cubic Laves phase Ir2Sc, lutetium substituting for scandium (Lu_{Sc}), 1 of 8 replaced by r2SCAN → average DOS within approximately ±0.4 eV of the Fermi level 0.750 states/eV per atom
La3CaSe4 (Pm-3m), neutral lanthanum on the calcium site (La_{Ca}), supercell of 32 atoms by HSE06 → average DOS within approximately ±0.4 eV of the Fermi level 0.434 states/eV per atom
IrCoLaGe2 (I-4m2), neutral germanium self-interstitial (Ge_{i}), supercell of 25 atoms by HSE06 → average DOS within approximately ±0.4 eV of the Fermi level 0.289 states/eV per atom
Au4Cu4Ge (I4/mmm) by optB88-vdW → average DOS within approximately ±0.4 eV of the Fermi level 0.308 states/eV per atom
Pt3TeSSe4 (P3), neutral Te-on-Se antisite (site 2 of 2), 27-atom cell by rMS-RPBEl → average DOS within approximately ±0.4 eV of the Fermi level 0.248 states/eV per atom
MoReS3Te (Pmn21) by HSE06+D3(BJ) → average DOS within approximately ±0.4 eV of the Fermi level 0.475 states/eV per atom
FeNi7 (P4/mmm), neutral Ni-on-Fe antisite, 32-atom cell by PBEsol → average DOS within approximately ±0.4 eV of the Fermi level 1.301 states/eV per atom, spin polarization near the Fermi level -59.14 %, net spin magnetic moment per cell 26.07 μB, largest atomic spin magnetic moment 2.791 μB
Al3Ga2NiSc3 (P31m) by PBEsol → average DOS within approximately ±0.4 eV of the Fermi level 0.338 states/eV per atom
Tl5Te3 (I4/mcm), selenium substituting for tellurium (Se_{Te}) (10-fold site), 1 of 12 replaced by PBEsol → average DOS within approximately ±0.4 eV of the Fermi level 0.371 states/eV per atom
Cu2Zr2Si2AsP (P4mm), platinum substituting for copper (Pt_{Cu}), 1 of 8 replaced by PBEsol → average DOS within approximately ±0.4 eV of the Fermi level 0.195 states/eV per atom
Pd2Si (P31m), gallium substituting for silicon (Ga_{Si}) (site 2 of 2), 1 of 9 replaced by PBEsol → average DOS within approximately ±0.4 eV of the Fermi level 0.256 states/eV per atom
Al8Cu3Ag2 (Cmmm) by rMS-RPBEl → average DOS within approximately ±0.4 eV of the Fermi level 0.258 states/eV per atom
Hf2TaMoSi2 (Pmc21), neutral Mo-on-Hf antisite (9-fold site), 24-atom cell by HSE06 → average DOS within approximately ±0.4 eV of the Fermi level 0.284 states/eV per atom
FePtPdCu (I-4m2) by r2SCAN+rVV10 → average DOS within approximately ±0.4 eV of the Fermi level 0.402 states/eV per atom, spin polarization near the Fermi level -39.19 %, largest atomic spin magnetic moment 3.469 μB
Sn3Ni12Sb (P4/mmm), manganese substituting for nickel (Mn_{Ni}) (site 2 of 5), Mn doping level: 8.33% by AM05 → average DOS within approximately ±0.4 eV of the Fermi level 0.770 states/eV per atom, spin polarization near the Fermi level -3.30 %, net spin magnetic moment per cell 2.622 μB, largest atomic spin magnetic moment 2.838 μB
InNi6Ta (P4/mmm), silver substituting for nickel (Ag_{Ni}) (next to 2 In, 8 Ni and 2 Ta), 1 of 24 replaced by HSE06 → average DOS within approximately ±0.4 eV of the Fermi level 0.263 states/eV per atom